Simulation summary

| Crystal | Symmetry | experiment | Method | Refractive index at long wavelengths | Electronic permittivity | Refractive index at 589 nm | Birefringence at long wavelengths | Birefringence at 589 nm | Abbe number |
|---|---|---|---|---|---|---|---|---|---|
| CaHPO4·2H2O | Cc | refractive index = 1.546 (brushite, at 589 nm, single listed index), size of the birefringence = 0.012 (brushite) | r²SCAN+rVV10 shifted to the HSE06 gap | 1.56 | 2.45 | 1.57 | 0.016 | 0.016 | 84 |